Simulation summary

trigonal lanthanum yttrium oxide (LaYO$_{3}$) (P3m1) by LDA (VWN) => computed band gap 4.0 eV
hexagonal intermetallic Sc$_{2}$Al (P6$_{3}$/mmc) by vdW-DF-cx => computed band gap 0.0 eV